Computed values

| Compound | Space group | System | Functional | Remark | ρ0 [μΩ·cm] | ρ_res/c (c = defect concentration) [μΩ cm per % of sites] |
|---|---|---|---|---|---|---|
| RuAl | Pm-3m | randomly placed Cu atoms on Ru sites, 2.8 per 100 lattice sites, or 6% of the Ru sites, atoms at rest, averaged over directions | LDA + Kubo-Greenwood on PBEsol geometries | not checked against measurements | 11.9 | 4.2 |
| cubic RhAl | Pm-3m, No. 221 | random distribution of interstitial carbon, 2.8 defects per 100 lattice sites, static lattice, directionally averaged | r2SCAN + Kubo-Greenwood on PBEsol geometries | not checked against measurements; over 15% unsure, as the sampled cells differ; a cell changed shape, which a film might not allow | 42.6 | 15 |
| NiSi2 | Fm-3m | randomly placed interstitial N atoms, 2.9 per 100 lattice sites, atoms at rest, averaged over directions | LDA + Kubo-Greenwood on PBEsol geometries | not checked against measurements; over 15% unsure, as the sampled cells differ | 56.3 | 19 |